At the r2SCAN+rVV10//rev-vdW-DF2 level, the reaction Hacac* → acac* + H* on Al/Ir-terminated IrAl(110) (Hacac: acetylacetone (enol), acac: acetylacetonate) (remark: the same calculation in rev-vdW-DF2 missed its lab check) shows an E_a from the adsorbed reactant of 0.20 eV and an apparent activation energy relative to the gas-phase reactant of -1.56 eV.

At the ωB97M-V//ωB97X-D3(BJ) level, gas-phase bond cleavage in PI2⁻ yielding PI + I⁻ (remark: not checked against measurements) shows a fragmentation energy at 0 K of 1.17 eV.

At the CCSD(T)//ωB97X-D3(BJ) level, dissociative electron attachment to gas-phase ZrCl2(NH2)2 yielding Cl⁻ and ZrCl(NH2)2 (remark: not checked against measurements) shows a thermodynamic threshold energy at 0 K of 1.56 eV.

At the HSE06-D3(BJ)//r2SCAN+rVV10 with a ωB97M-V cluster correction level, the etch step (*Si)(*SiH)SiF2 + HF(g) + HF(g) → (*SiH)SiF3 + *SiH + HF(g) (HF breaking the Si-Si back bond, with a second HF as the proton's relay; once the site has reacted with 1 HF) on H-terminated Si(110) (one H per surface Si atom) (1.25 nm² slab model) (remark: not checked against measurements) shows an energy change on co-adsorbing the two unreacted molecules (negative means bound) of -0.63 eV, a reaction energy from separated reactants to separated products of -2.03 eV, a relative energy of the adsorbed product state (separated reactants = 0) of -2.13 eV and a desorption energy of the gas-phase product of 0.10 eV.